Simulation summary

transition-state theory with Eckart tunneling on ωB97M-V//ωB97X-D3(BJ) run on gas-phase abstraction NbH3Cp2 + CH3 → NbH2Cp2 + CH4 (remark: not checked against measurements) finished: log10(k∞/cm³ molecule⁻¹ s⁻¹) at 100 °C = -13.6, log10(k∞/cm³ molecule⁻¹ s⁻¹) at 200 °C = -13.4, log10(k∞/cm³ molecule⁻¹ s⁻¹) at 300 °C = -13.2, log10(k∞/cm³ molecule⁻¹ s⁻¹) at 400 °C = -13.0
transition-state theory with Eckart tunneling on ωB97M-V//ωB97X-D3(BJ) run on gas-phase abstraction Ru(C6H6)(chd) + Br → Ru(cyclo[CH2CHCHCHCHCH])(C6H6) + HBr, chd: 1,3-cyclohexadiene (remark: not checked against measurements; overstated, as the saddle lies below the reactants; the pair may be trapped as a complex) finished: log10(k∞/cm³ molecule⁻¹ s⁻¹) at 100 °C = -10.5, log10(k∞/cm³ molecule⁻¹ s⁻¹) at 200 °C = -11.0, log10(k∞/cm³ molecule⁻¹ s⁻¹) at 300 °C = -11.2, log10(k∞/cm³ molecule⁻¹ s⁻¹) at 400 °C = -11.4
transition-state theory with Eckart tunneling on PW6B95-D3(BJ)//ωB97X-D3(BJ) run on gas-phase silylation MoHCp(CO)3 + SiH4 → MoH(SiH3)(CO)3 + CpH (remark: not checked against measurements; a lower saddle may exist) finished: log10(k∞/cm³ molecule⁻¹ s⁻¹) at 100 °C = -42.4, log10(k∞/cm³ molecule⁻¹ s⁻¹) at 200 °C = -36.2, log10(k∞/cm³ molecule⁻¹ s⁻¹) at 300 °C = -32.1, log10(k∞/cm³ molecule⁻¹ s⁻¹) at 400 °C = -29.1
transition-state theory with Eckart tunneling on PBE0-D3(BJ)//ωB97X-D3(BJ) run on gas-phase protolysis Rh(C2H4)2Cp + CH3CH2OH → Rh(CH3CH2O)(C2H4)2 + CpH (remark: the same calculation in ωB97M-V missed its lab check on rates) finished: log10(k∞/cm³ molecule⁻¹ s⁻¹) at 100 °C = -33.4, log10(k∞/cm³ molecule⁻¹ s⁻¹) at 200 °C = -29.7, log10(k∞/cm³ molecule⁻¹ s⁻¹) at 300 °C = -27.2, log10(k∞/cm³ molecule⁻¹ s⁻¹) at 400 °C = -25.5